DFT results

At the LDA (VWN) level, PdZrF₆ in #148 shows a calculated Eg of 0.00 eV.
At the PET-MAD-S 1.6 (machine-learned potential) level, TaTiNb₅Pd in #71 (uniaxially strained by -1.2% along [100]) shows a strain energy Es of 0.748 meV atom⁻¹ and a σ (uniaxial, tension positive) of -1.150 GPa.
At the vdW-DF2 level, Ni₂CoCuIn₈ in #89 shows a volume of 22.1 Å3/atom.
According to SevenNet-l3i5 (machine-learned potential), YAuSn2S4 in P2/m (remark: without LO-TO splitting) has a highest Γ-point phonon frequency of 261 cm^-1.